Calculated properties

compound & symmetry & functional & calculated band gap E$_g$ [eV] \\
\hline
V4AlSn & P4/mmm & r2SCAN & 0.00 \\